PbSe3 [P-421m], (210) surface by r2SCAN+rVV10 (remark: perhaps lowered by a distortion) => γ_surf 0.41 J/m²
scandium magnesium aluminum carbide (ScMg3Al5C6) [P31m], (2-1-12) facet by r²SCAN (remark: may be polar) => γ_surf 1.65 J/m²
lithium yttrium aluminum sulfide (LiY6Al3S14) [P3], (20-21) facet by r2SCAN+rVV10 => γ_surf 0.90 J/m²
LiRu2Si [Fm-3m], (100) surface by r²SCAN => γ_surf 1.98 J/m²
Sr4Ag2HgCd3V6O24 [P1], (10-1) surface by r²SCAN (remark: perhaps lowered by a distortion) => γ_surf 0.67 J/m²
Sc3Ni2AuSnSb2 [P3m1], (10-14) surface, no spin by r²SCAN (remark: may be polar) => γ_surf 1.43 J/m²
thallium mercury cadmium oxide (Tl2HgCdO4) [P4/mmm], (201) facet by r²SCAN (remark: perhaps lowered by a distortion) => γ_surf 0.09 J/m²
strontium lead oxide (Sr3PbO4) [Fmm2], (111) facet by r²SCAN (remark: may be polar) => γ_surf 0.73 J/m²
Ta4Na3KSi8O28 [P1], (100) facet by r²SCAN => γ_surf 0.65 J/m²
AlGa7Sb4As4 [P2], (110) facet by r2SCAN+rVV10 => γ_surf 0.77 J/m²
BeZnSb4 [P41], (112) surface by r²SCAN (remark: may be polar) => γ_surf 0.56 J/m²
intermetallic Ba5Pd4Cu4 [R-3m], (0001) facet by r2SCAN+rVV10 => γ_surf 0.28 J/m²
ordered W0.5Mo1.5N3 [P63/mcm], (11-23) facet by r²SCAN => γ_surf 2.34 J/m²
beta-NaFeO2-type magnesium tin nitride, (210) facet by r²SCAN (remark: may be polar) => γ_surf 1.88 J/m²
PtRh3Y3LaSbTe3 [Amm2], (100) facet by r²SCAN (remark: may be polar) => γ_surf 1.00 J/m²
Au3Ag3Ge10P12 [C2], (211) facet by r2SCAN+rVV10 (remark: may be polar) => γ_surf 1.01 J/m²
Nb5Se4 [I4/m], (110) surface by r²SCAN => γ_surf 0.60 J/m²
zinc beryllium telluride (Zn5Be3Te8) [P-4], (110) facet by r²SCAN => γ_surf 0.35 J/m²
SnMg3LiB4H [P3m1], (0001) facet by r²SCAN => γ_surf 0.53 J/m²
Ba3BO4F [I4/mcm], (112) facet by r²SCAN (remark: may be polar) => γ_surf 1.05 J/m²
cesium tantalum sulfide (Cs4Ta2S11) [Pca21], (110) facet by r2SCAN+rVV10 => γ_surf 0.29 J/m²
Cs3P3O2F16 [P-1], (111) facet by r2SCAN+rVV10 => γ_surf 0.21 J/m²
ZrNb8 [P-31m], (10-10) surface by r²SCAN => γ_surf 2.04 J/m²
BiY2Ca7LiS4F16 [Cmmm], (010) facet by r2SCAN+rVV10 => γ_surf 0.34 J/m²
YCaPS [R3m], (10-17) facet by r2SCAN+rVV10 => γ_surf 1.05 J/m²
Y4PbSi3O13 [P63], (10-12) facet by r²SCAN (remark: may be polar) => γ_surf 1.34 J/m²
intermetallic TiTaRe2 [R-3m], (11-20) facet by GGA-PBEsol => γ_surf 3.32 J/m²
Ga6ON5 [P3m1], (11-20) facet by r²SCAN => γ_surf 1.78 J/m²
barium thorate [Pnma], (001) facet by r²SCAN => γ_surf 0.85 J/m²
Zn2GeSiSb4 [I-4], (101) facet by r²SCAN (remark: may be polar) => γ_surf 0.64 J/m²
palladium lead antimonide (Pd3Pb2Sb) [P63/mmc], (20-21) facet by r²SCAN => γ_surf 0.79 J/m²
holmium dodecaboride [Fm-3m], (311) facet by r²SCAN => γ_surf 3.05 J/m²